SiC (carborundum) (No. 216) (sheared along [001] on (110), cell otherwise free to relax) was studied in r2SCAN, where its distance between the Si-C neighbours that the load stretches most (at 28% shear strain) equals 2.319 Å.